r2SCAN+rVV10 predicts that the band of the Si-H stretch of SiH bonded to three Si (3 modes per cell) at the reacting site after the step SiH2Cl2(g) → SiHCl2* + H* (at two bonded surface atoms (bare Si and bare Si)) on otherwise H-covered Si(110) (1.3 nm² cell) (remark: not checked against measurements; this method's intensities are noisy on Si and Ge, and weak ones by twofold or more; the product may have lower forms) has an infrared band strength per cell for out-of-plane polarisation of 18 km/mol.
PBEsol predicts that the band of the wag of CH2 bonded to C and N (mixed with the umbrella of CH3 bonded to C; 2 modes per cell) at the reacting site before the step O-H* + O-Hf(NEtMe)3* → (O)2Hf(NEtMe)2* + HNEtMe (earlier: Hf(NEtMe)4 binds at O-H and loses NEtMe as HNEtMe) on a-SiO₂ (4.1 OH/nm²) (1.5 nm² per periodic cell) (remark: not checked against measurements; one small patch, and a learned potential made the glass) has an infrared band strength per cell for out-of-plane polarisation of 5.6 km/mol.
PBEsol gives the band of the bend of OH bonded to two Al (mixed with the bend of OH bonded to two Al and Hf; the 2nd highest in wavenumber of 4 such; 2 modes per cell) at the reacting site after the step O-H* + O-HfCl3* → (O)2HfCl2* + HCl (earlier: HfCl4 binds at O-H and loses Cl as HCl) on OH-terminated α-Al₂O₃(0001) with 15.3 bridging OH nm⁻² (1.4 nm² per periodic cell) (remark: not checked against measurements; the product may have lower forms) an infrared band strength per cell for out-of-plane polarisation of 82 km/mol.
rev-vdW-DF2 predicts that the band of the skeletal bend at Hf bonded to three N and O (mixed with the motion of the slab's own bonds; Hf-O stretch of O bonded to Ge and Hf; one mode per cell) at the reacting site after the step O-H* + Hf(NEtMe)4 → O-Hf(NEtMe)3* + HNEtMe on Ge(100)-(2×1) with 0.5 ML OH and 0.5 ML H (one of each on every dimer, OH all on one side of the row) (1.3 nm² per periodic cell) (remark: not checked against measurements; the product may have lower forms) has an infrared band strength per cell for out-of-plane polarisation of 1.9 km/mol.
PBEsol predicts that the band of the twist of CH2 bonded to C and N (3 modes per cell) at the reacting site after the step N-H* + Hf(NEtMe)4 → N-Hf(NEtMe)3* + HNEtMe on β-phase Si₃N₄ (0001) surface with areal densities of 6.0 NH₂/nm² and 6.0 NH/nm² (1.5 nm² per periodic cell) (remark: not checked against measurements; the product may have lower forms) has an infrared band strength per cell for out-of-plane polarisation of 2.8 km/mol.
r2SCAN+rVV10 gives the band of the bend of OH bonded to two Hf (the highest in wavenumber of 5 such; one mode per cell) at the reacting site after the step O-H* + HfCl4 → O-HfCl3* + HCl on hydroxylated (1̄11) face of monoclinic-phase HfO₂ with singly coordinated OH at 2.3 nm⁻² and bridging OH at 2.3 nm⁻² (1.3 nm² per periodic cell) (remark: not checked against measurements; the product may have lower forms) an infrared band strength per cell for out-of-plane polarisation of 0.9 km/mol.
r2SCAN+rVV10 gives the band of the rock of SiH3 bonded to C (mixed with the motion of the slab's own bonds; the higher in wavenumber of 2 such; one mode per cell) at the reacting site after the step SiH4(g) → SiH3* + H* (at two bonded surface atoms (bare Si and bare C)) on otherwise H-passivated (112̄0) surface of 4H-SiC (1.1 nm² per periodic cell) (remark: not checked against measurements; the product may have lower forms) an infrared band strength per cell for out-of-plane polarisation of 0.0 km/mol.